Formula; Space group; System; Functional; Result
MgHfN2; R-3m; electrons; r2SCAN + spin-orbit coupling; "(PF/τ)_max (300 K) 11 ×10¹⁰ W/(m K² s); (PF/τ)_max (600 K) 30 ×10¹⁰ W/(m K² s); (PF/τ)_max (900 K) 54 ×10¹⁰ W/(m K² s)"
YO(NO3); No. 54; free holes; r2SCAN + spin-orbit coupling; "(PF/τ)_max (300 K) 33 ×10¹⁰ W/(m K² s); (PF/τ)_max (600 K) 40 ×10¹⁰ W/(m K² s); (PF/τ)_max (900 K) 39 ×10¹⁰ W/(m K² s)"
ordered Ga0.125Al0.875N; No. 8; free holes; HSE06 + spin-orbit coupling; maximum power factor divided by relaxation time at room temperature with a Seebeck coefficient magnitude of at least 100 μV/K 6.8 ×10¹⁰ W/(m K² s)
BiGaTeO6; P312; holes; HSE06 + spin-orbit coupling; "(PF/τ)_max (300 K) 6.2 ×10¹⁰ W/(m K² s); (PF/τ)_max (600 K) 24 ×10¹⁰ W/(m K² s); (PF/τ)_max (900 K) 49 ×10¹⁰ W/(m K² s)"